Ti2MnS6 in P-3m1, #164, wavelength: 155 by HSE06 with independent particles → optical absorption coefficient at 155 nm (HSE06 bands) 86.25 per μm, electronic dielectric constant ε∞ (HSE06, IPA) 11.20